Hf₂WAl₂Ga (C2/m) was studied in HISS, where its bulk modulus equals 163 GPa.

Within LDA, ordered K₀.₅Na₀.₅H (P4/mmm) is found to have a bulk modulus of 21 GPa.

Ca₄FeMn₂C₅ (C2/m) was studied in PET-OMat-S (machine-learned potential), where its bulk modulus equals 68 GPa.

MoRu5Co (P3m1) was studied in PET-OMat-S (machine-learned potential), where its bulk modulus equals 261 GPa.

Within PBEsol, Ca₄Pt₂Pd (R-3m) is found to have a bulk modulus of 58 GPa.

MgAgSn (F-43m) was studied in PBEsol, where its bulk modulus equals 64 GPa.

Within MACE-MPA-0 (machine-learned potential), MnCu₃Al₆ (P3m1) is found to have a bulk modulus of 104 GPa.

GaPOS₃ (P1) was studied in MACE-MPA-0 (machine-learned potential), where its bulk modulus equals 20 GPa.

Within MACE-MPA-0 (machine-learned potential), La₄FeCuCo₂Ge₈ (Cm) is found to have a bulk modulus of 85 GPa.

Within PBEsol, IrAg₂Zn₈ (Immm) is found to have a bulk modulus of 117 GPa.

Within SevenNet-l3i5 (machine-learned potential), Nb₅Mo₄ (I4/mmm) is found to have a bulk modulus of 207 GPa.

Co₂PdPtNi₅ (Cm) was studied in PBEsol, where its bulk modulus equals 231 GPa.